Within GW (G0W0@PBEsol), SnSSe (space group C2/m) (-1% axial strain in the [010] direction) is found to have a calculated min. direct gap of 1.595 eV.
Cu2CdSnO4 (space group C2/m) ((100) biaxial strain, ε = -3.6%) was studied in DFT (PBEsol), where its volume equals 13.2 Å3/atom.